gas-phase reaction SeH(NHtBu) → SeH(NH2) + Me2C=CH2
functional: ωB97M-V//PBE0-D3(BJ)
remark: not checked against measurements
reaction enthalpy at 298 K: 74.2 kJ/mol
Gibbs energy of reaction at 298 K and 1 bar: 23 kJ/mol
Gibbs energy of reaction at 500 K and 1 bar: -13 kJ/mol
Gibbs energy of reaction at 700 K and 1 bar: -47 kJ/mol